First-principles data

r²SCAN+rVV10 gives a single Ni adatom at an A step (with a square microfacet) of Au(111) an energy at the step's foot relative to the terrace of -0.868 eV.